Simulation summary

compound & system & functional & remark & outward kinetic energy left to the H2O once it has escaped (estimated after a recoil of 1.552 eV) [eV] \\
\hline
fluorinated monoclinic HfO2(001), with 7.6 bridging F per nm², then modified (added HF: 5.7 per nm²) & recoil ejection of H2O from the surface, whole H2O group kicked along the outward surface normal, 1 O–Hf bond to the surface, group's O atom 0.31 Å below the topmost atom, 1.06 nm² cell, 0 K & r²SCAN molecular dynamics & not checked against measurements; may be off, as the trajectory didn't conserve energy well & 0.05 \\